Computed values

1. ordered Hf0.5Zr0.5N (space group P-6m2), ordered, space group P-6m2, 17% unlike pairs: PBE V/N 11.9 Å^3/atom
2. MnFeNi6 (space group Fm-3m): r2SCAN magnetic moment per atom 1.35 Bohr magnetons per atom